formula  symmetry  case  method  remark  result
HfWN2  P-6m2  -  DFT-LDA  -  DOS within ~0.2 eV of EF 0.190 states/eV per atom; mean carrier speed at the Fermi energy 2.772 10⁵ m/s
HfZr4N5  I4/m  (001) surface, 6.8 Å film  vdW-DF-C09  doubtful  DOS within ~0.2 eV of EF 0.288 states/eV per atom